a-InGaZnO₄ (low density, 4.75 g/cc), Ga atom (bonded to 4 O; 3.85 Å from the defect) at an O vacancy (charge +2; the missing O was bonded to 2 In and 1 Ga; nearest metals In at 2.1 Å, In at 2.3 Å, Ga at 2.7 Å, Ga at 3.3 Å and Ga at 3.9 Å) by r2SCAN meta-GGA (remark: not checked against measurements; a learned potential made the glass; without the cell's charged background, about 0.2 eV higher per unit of positive charge; with the core hole its sign may differ) => initial-state Ga 1s binding energy relative to the average for gallium in the defect-free film 0.07 eV, initial-state chemical shift of the Ga 1s XPS binding energy from the same atom's defect-free value 0.04 eV